At the r2SCAN with HSE06 band edges level, Re on the Ga site in ordered Ga0.125Al0.875N (Cm) (chemically ordered alloy) (remark: spin-orbit coupling matters here, and is left out; less sure for a partly filled d or f shell; an unsure finite-size correction; the host's gap may be too narrow) shows a (+3/+2) charge transition level above the VBM of 0.61 eV and a (+3/+2) charge transition level below the CBM of 4.61 eV.
At the HSE06 on r2SCAN geometries level, P-4m2 Si3Ge with 1.04% of the Si atoms replaced by P (3.8×10²⁰ cm⁻³) (ordered alloy, supercell with periodic neutral dopants, site neighbouring 4 Si, lattice constants from r2SCAN for the undoped host, -42m site, no spin-orbit) (remark: this method missed its lab check; another form is close in energy, and other methods may prefer it; the sampled k-points may miss some valleys) shows an electron optical mass in the jellium-doped pure host at equal carrier density of 0.419 m0 and an unscreened plasma energy ħω_p of the undoped host at the same electron density in jellium of 1.11 eV.
At the HISS level, interstitial H near the pseudomorphic Al0.5Ga0.5N/GaN(0001) interface (site in GaN, distance to interface 1 = 2.7 Å, GaN(0001) of Ga polarity next to Al0.5Ga0.5N, q = +1: bound to 1 N, q = -1: bound to 3 Ga) (remark: one site in one model; a metastable level in HSE06; the same calculation in HSE06 missed its lab check) shows a 0/-1 CTL relative to the GaN VBM of 2.43 eV.
According to HSE06 on r2SCAN geometries, an In atom (neighbours O at 2.07, 2.12, 2.17 and 2.22 Å; H at 1.94 Å; nearest metal In at 3.25 Å; 1.94 Å from the defect) at an O vacancy holding one H (charge 0; as H on metal; the missing O was bonded to 2 In, 1 Ga and 1 Zn; nearest metals Zn at 1.9 Å, Ga at 2.0 Å, In at 2.5 Å, In at 3.0 Å and In at 3.6 Å) in amorphous InGaZnO_x (In/Ga/Zn molar ratio 3/2/1) (remark: a learned potential made the glass; it may ionize in a larger cell; this form is never the stable one in HSE06) has a N_s↑ − N_s↓ in the atom's PAW sphere of 0.019 electrons, a p component of the local spin magnetization in the PAW sphere of 0.015 electrons and a d spin density integrated over the atom's PAW sphere of 0.004 electrons.
At the PBEsol on r2SCAN+rVV10 geometries level, a shorted capacitor of polar (Pca21) Hf0.5Zr0.5O2 (001) between Ta-ended TaN(111) electrodes (8 cation planes thick, ordered alloy, rock-salt TaN strained to fit the film, abrupt single-domain model, polarization counted from cubic fluorite, with 1/2 O removed and 1/2 F added for each outermost cation at its top interface, at the bottom electrode) (remark: the same calculation in r2SCAN+rVV10 missed its lab check; an electrode reconstructed; includes any change in the interface's bonding) shows a change in electron Schottky barrier height on polarization reversal (P away from minus toward the electrode) of -0.81 eV.
At the LAK on r2SCAN geometries level, an O atom (bonded to 3 In and 1 Zn; 2.88 Å from the defect) at interstitial H (charge -1; as H on metal; nearest metals Zn at 1.6 Å, In at 1.9 Å, Zn at 2.4 Å, Zn at 3.1 Å and Zn at 3.4 Å) in amorphous In-Zn oxide (In:Zn = 1:3) (remark: such values missed their lab check; a learned potential made the glass; usually not the lowest form at this charge) shows a ¹⁷O quadrupole coupling constant (C_Q) of 2.06 MHz.
At the HSE06 on r2SCAN geometries level, an O atom (bonded to 2 In and 1 Ga; 3.32 Å from the defect) at an O vacancy (charge 0; the missing O was bonded to 3 In and 1 Zn; nearest metals In at 2.0 Å, In at 2.1 Å, Zn at 2.5 Å, In at 2.7 Å and Zn at 2.9 Å) in amorphous In-Ga-Zn oxide (In:Ga:Zn = 3:1:1) (remark: such values missed their lab check; a learned potential made the glass; it may ionize in a larger cell) shows a ¹⁷O quadrupole coupling constant (C_Q) of 5.67 MHz.
According to LAK on r2SCAN geometries, an O atom (bonded to 1 In and 2 Ga; 2.84 Å from the defect) at an O vacancy with one H 2.7 Å away (charge -1; as H on metal; the missing O was bonded to 1 In and 2 Ga; the metals nearest to the vacant site are Ga at 0.8 Å, In at 2.3 Å, Ga at 2.8 Å, Ga at 3.2 Å and Ga at 3.5 Å) in amorphous indium gallium oxide with an atomic In:Ga ratio of 1:2 (remark: such values missed their lab check; a learned potential made the glass; metals trap two of the electrons, and in HSE06 such forms are almost never as stable as charge +1) has a ¹⁷O quadrupole coupling constant (C_Q) of 4.76 MHz.
According to r2SCAN on r2SCAN+rVV10 geometries, a C atom (in C2H5O; bonded to 2 H, O and C) of reacted Si(OEt)4 (split into C6H15O3Si (on Hf and O) and C2H5O (on Hf)) on fluorinated monoclinic HfO2(001) with 7.6 × 10¹⁴ bridging F atoms/cm² (surface coverage 0.95 nm⁻²) (remark: one of several forms of this termination; the surface is metastable, as it has a lower form; other products may be lower) has a ground-state Bader charge of C of 0.56 e, a Bader atomic charge q(C) in the core-hole final state, hole charge counted of -0.52 e and a number of electrons gained by the adsorbate on core-hole formation from Bader analysis, which overestimates the charge transfer of 0.19.
According to DFT-r2SCAN, Ru (Fm-3m) (shear plane (110), shear direction [1-10], remaining stresses zero) (remark: past the first instability in r2SCAN) has a ΔV/V_0 at shear strain γ = 14% of 0.7 %, a ΔV/V_0 at shear strain γ = 17.5% of 1.1 %, a ΔV/V_0 at shear strain γ = 21% of 1.5 %, a ΔV/V_0 at shear strain γ = 24.5% of 2.1 %, a ΔV/V_0 at shear strain γ = 26.4% of 2.3 % and a ΔV/V_0 at shear strain γ = 28% of 2.6 %.
At the RPBE//r2SCAN+rVV10 level, the etch step (*O)SiF3 + HCl(g) → *OH + SiClF3(g) (HCl breaking the last Si-O back bond; once the site has reacted with 2 HF) on α-cristobalite SiO2(101) at 4.9 NH2/nm² (simulation box with 1.63 nm² in-plane area) (remark: not checked against measurements; the surface is metastable, as it has a lower form) shows a reaction energy from separated reactants to separated products of 0.23 eV, a rxn energy (sep. reactants → sep. products, best site found) of 0.03 eV and an E(adsorbed products) − E(separated reactants) of 0.47 eV.
At the HSE06 on r2SCAN geometries level, an O atom (bonded to 1 In and 2 Ga; 3.04 Å from the defect) at an O vacancy with one H 2.2 Å away (charge -1; as H on metal; the missing O was bonded to 3 Ga; the metals nearest to the vacant site are Ga at 1.6 Å, Ga at 1.6 Å, Ga at 2.5 Å, Ga at 3.2 Å and Ga at 3.3 Å) in amorphous InGaZnO_x (In/Ga/Zn molar ratio 1/3/2) (remark: such values missed their lab check; a learned potential made the glass; metals trap two of the electrons, and in HSE06 such forms are almost never as stable as charge +1) shows a ¹⁷O quadrupole coupling constant (C_Q) of 6.19 MHz.
According to r2SCAN+rVV10, a surface Rh atom (bonded to 9 Rh, and to N of the adsorbate; 0.1 Å above the adsorbate-free surface's top heavy atom; one of 2 alike) beside the adsorbed product of the step NH2* → NH* + H* (earlier: NH2 is adsorbed alone) on pristine rhodium (111) substrate (surface coverage 1.01 nm⁻²) (remark: the product may have lower forms) has a shortest Rh–Rh bond length of 2.65 angstrom, a longest Rh–Rh bond length of 2.74 angstrom and a rhodium–nitrogen bond distance to the adsorbate of 1.97 angstrom.
At the r2SCAN on r2SCAN+rVV10 geometries level, a substrate-free ZrO2 film with a thickness of 6 cation layers, cut parallel to the (001) plane of the polar Pca21 crystal (polar axis: c, cell area: 27 Å², adsorbed H2O: 1 per face, H⁺ moved from positive to negative face: 1) (remark: not checked against measurements; rough, as the bare film leaves this phase) shows a total adsorption energy E_ads of H2O per cell, referenced to the clean film (negative = exothermic) of -2.457 eV.
At the DFT-HSE06 level, a C interstitial defect in InP (uncharged, 2 unpaired e⁻) (remark: rough, as an atom is too loosely held to be harmonic) shows an on-site force constant of C along the softest direction of 2.0 eV/Å², an on-site IFC of C (intermediate axis) of 15.1 eV/Å² and an on-site IFC of C (stiffest axis) of 30.5 eV/Å².
According to rev-vdW-DF2, subsurface interstitial C under the ferromagnetic Co(0001) surface (2.1 C atoms/nm², most stable site up to 2.15 Å deep) (remark: this method missed its lab check on pure metals) has an E_abs(C) relative to gas-phase CH4 minus 2 H2 (negative = energetically favorable) of 1.94 eV and an energy referenced to carbon adsorbed on the surface of 0.04 eV.
At the r2SCAN with semicore states level, a Ga atom (bonded to 4 O at 1.79 to 1.91 Å) (the lower in coupling of 2 such) in amorphous indium gallium oxide with an atomic In:Ga ratio of 1:5 (pristine structure from quench run 4) (remark: such values missed their lab check; a learned potential made the glass) shows a ⁷¹Ga quadrupolar coupling constant C_Q of 22.2 MHz.
According to RPBE//rev-vdW-DF2, the elementary step Al(CH3)ClI* → AlClI* + CH3* on the Al-terminated D0₂₃-ZrAl3(110) slab (remark: this method puts whole depositions too far uphill) has an energy change of the surface reaction, each species adsorbed on its own of 0.10 eV.
According to optB88-vdW on rev-vdW-DF2 geometries, an ordered monolayer of the thiol C8H18S (R-SH → RS* + ½ H2, R = octyl) on bare RuAl(110) (3.19 molecules per nm², 2 per cell) (remark: not checked against measurements; r2SCAN+rVV10's magnetism here may be an artefact) has a ΔE_rxn per molecule (vs uncoated surface + gas, negative if favourable) of -2.91 eV.
According to rev-vdW-DF2, substitutional Pd at a site 4.6 Å below the Ta(110) surface has a h_Pd above the clean-surface top atomic plane of -4.60 angstrom, an off-centre displacement of the palladium atom of 0.02 angstrom, a nearest-neighbor Pd–Ta distance of 2.86 angstrom, a Bader charge of the palladium atom of -1.19 e and a greatest distance moved by a host atom of 0.05 angstrom.
According to r2SCAN+rVV10, polar orthorhombic (Pca21) HfO2 with Y on 12.5% of the cation sites and compensating vacancies on 3.12% of the O sites (clamped to the polar phase's (001) plane at -2% biaxial strain, in its own lowest orientation, one quasi-random Hf28Y4O62 cell) has a volume per cation of 33.63 Å^3 and a σ_∥ (mean in-plane stress, tensile positive) of -2.6 GPa.
According to r2SCAN-D4/SMD//B3LYP-D4, Nb-N scission by HF at an oxidized Nb nitride surface (aqueous, cluster model NbO(OH)2-NHNbO(OH)2) (with 3 extra explicit water molecules and 1 M etchant, route where the new group first attaches to the metal) (remark: this method missed its lab check; includes the metal's uptake of water; the metal may hold too few waters; forms with a further bridge, which can be much lower, were left out) has a ΔG of the reactant complex vs. separated reactants (25 °C) of -64.6 kJ mol⁻¹, a ΔG_TS1 relative to the sum of the isolated reactants (Nb–F bond making, T = 25 °C) of -54.3 kJ mol⁻¹, a Gibbs free energy at 25 °C of intermediate Int1 (after the metal binds a new ligand other than water, before bond cleavage) referenced to the infinitely separated reactants of -60.5 kJ mol⁻¹, a Gibbs free energy change at 25 °C from the separated reactants to the second intermediate, with the bond intact and a new non-water ligand on the metal center of -103.2 kJ mol⁻¹, a relative Gibbs energy of TS3 (Nb-N scission and H transfer, 25 °C, separated reactants = 0) of -75.5 kJ mol⁻¹ and a relative Gibbs energy of the post-reaction complex (25 °C, separated reactants as zero) of -154.0 kJ mol⁻¹.
According to r2SCAN+rVV10, a loss peak (mostly the scissor of NH2 bonded to Si) in the infrared difference spectrum (after less before, reacting groups only, field normal to the surface, 20 cm-1 line width) of the step N-H* + SiHCl3 → N-SiHCl2* + HCl on β-Si3N4(0001) with 6.0 NH2 and 6.0 NH per nm² (1.5 nm² cell) (remark: not checked against measurements; the product may have lower forms) has an IR int. loss (normalized per cell, height-matched single line) of 30 km/mol.
At the DD-r2SCAN level, Ni on Y's site in cubic Y2O3 (Ia-3) (on the Y site with 6 O neighbours at a mean 2.28 Å, net spin 0 μB at charge +1 and 1 μB at charge 0) (remark: such values missed their lab check) shows a relaxation energy in charge state +1, from the equilibrium geometry of charge state 0 of 0.97 eV, a Huang–Rhys factor S for relaxation in charge state +1 from the geometry of charge state 0 of 24, an effective phonon frequency ħΩ for charge state +1 in the +1/0 configuration coordinate diagram of 34 meV, a relaxation energy in charge state 0, from the equilibrium geometry of charge state +1 of 1.14 eV, a Huang–Rhys factor S for relaxation in charge state 0 from the geometry of charge state +1 of 31 and an effective phonon frequency ħΩ for charge state 0 in the +1/0 configuration coordinate diagram of 32 meV.